2H-AlN, Ti-on-Al substitution paired with an O-on-N substitution, in its lowest form at each charge by HSE06 (remark: not checked against measurements) -> lowest principal value of the elastic dipole (positive if it expands the crystal) (charge +1, Fermi level at the valence band top) 3.1 eV, middle principal value of the elastic dipole (positive if it expands the crystal) (charge +1, Fermi level at the valence band top) 4.0 eV, highest principal value of the elastic dipole (positive if it expands the crystal) (charge +1, Fermi level at the valence band top) 6.4 eV
graphene (free-standing) with a six-atom, single-ring vacancy, plus one Cl atom by HSE06-D3(BJ) on r2SCAN+rVV10 geometries (remark: barely checked against measurements; a lower site may be missing) -> binding energy (at its deepest site, against the free atom, positive if bound) 4.18 eV, energy relative to ½ Cl2 (at its deepest site) -2.86 eV, energy relative to an adatom on the pristine sheet (at its deepest site) -3.50 eV